Compound, Symmetry, Case, Method, Remark, Calculated band gap [eV]
K2VCl3F, Immm, "(010) surface, 7.3 Å film", PBEsol+DMFT, not the ground state, 3.4
Mg2Ir2Al, Immm, "(010) face, 8.3 Å film", r²SCAN, -, 0.0
Ti2MoAu, Fm-3m, "(110) face, 11.1 Å film", HISS, -, 0.0
BiSbSe3, Pmn21, "atomically thin sheet, 1 layer", r²SCAN+D4, -, 1.1
Zr2PdSi2, Immm, "(100) surface, 5.7 Å film", HISS, -, 0.0
ordered Hf0.8Zr0.2C, I4/mmm, "(110) face, 9.2 Å film", HSE12s, -, 0.0
AuGa, -, "(10-10) surface slab, about 10 Å thick, with Si for the outermost Ga", HSEsol+SOC, -, 0.0
PdAu2Al6, Immm, -, r²SCAN, -, 0.0